With binary-encounter-Bethe (BEB) theory on Hartree-Fock orbitals with an ωB97M-V threshold, we obtain for gaseous GeEt2 (name: diethylgermanium) (remark: not checked against measurements) an electron-impact ionization rate coefficient (Maxwellian electrons, kT = 2 eV) of 7.9e-16 m³/s, an electron-impact ionization rate coefficient (Maxwellian electrons, kT = 3 eV) of 4.8e-15 m³/s, an electron-impact ionization rate coefficient (Maxwellian electrons, kT = 5 eV) of 2.5e-14 m³/s and an electron-impact ionization rate coefficient (Maxwellian electrons, kT = 10 eV) of 1.2e-13 m³/s.
With binary-encounter-Bethe (BEB) theory on Hartree-Fock orbitals with an ωB97M-V threshold, we obtain for gaseous MgCl(SH) (name: chloro(sulfanyl)magnesium) (remark: not checked against measurements) an electron-impact ionization rate coefficient (Maxwellian electrons, kT = 2 eV) of 3.3e-16 m³/s, an electron-impact ionization rate coefficient (Maxwellian electrons, kT = 3 eV) of 2.7e-15 m³/s, an electron-impact ionization rate coefficient (Maxwellian electrons, kT = 5 eV) of 1.7e-14 m³/s and an electron-impact ionization rate coefficient (Maxwellian electrons, kT = 10 eV) of 8.1e-14 m³/s.